Simulation summary

Q: What does HSE06 hybrid DFT give for paramontroseite VO2 in Pnma (-1.2% biaxial strain in the (010) plane)?
A: The largest atomic spin magnetic moment is 0.883 μ_B, the strain energy is 2.300 meV atom⁻¹ and the avg. in-plane stress (+ = tension) is -2.717 GPa.

Task: estimate the PBE0 result for Mg2GeSe4 in Fd-3m.
Answer: cell volume per atom 22.8 Å³/atom

Q: What does r2SCAN meta-GGA give for FeMn2Pt2Ni4 in Immm (remark: not the ground state; doubtful)?
A: The bulk elastic modulus is 182 GPa.

Q: What does GW (G0W0 from HSE06) give for potassium silver chloride (K$_3$AgCl$_4$) in Cmmm (with the lattice vectors of K$_3$NaCl$_4$)?
A: The calculated energy band gap is 6.02 eV.

Task: estimate the optB88-vdW result for F8 Mg1 O2 P1 V1 in Cm (remark: doubtful: it includes the strain energy of another functional's geometry).
Answer: ΔE$_f$ -2.81 eV/atom

Q: What does r2SCAN meta-GGA give for ordered Sc$_{0.4}$In$_{0.4}$Ga$_{0.2}$N in R$\bar{3}$m?
A: The cell volume per atom is 11.5 Å³/atom.

Task: estimate the HSE06 hybrid DFT result for sodium tin hydride (NaSnH) in P2$_1$/m.
Answer: calculated energy band gap 0.29 eV

Q: What does HSE06 hybrid DFT give for HgZnTe2 in I-42d?
A: The lattice parameter a is 6.358 Å, the cell parameter along the c axis is 12.65 Å, the density ρ is 6.770 g/cm³, the nearest-neighbor distance averaged over all atoms is 2.709 Å, the shortest Te nearest-neighbour distance is 2.667 Å and the maximum distance from Te to its first-shell neighbors is 2.834 Å.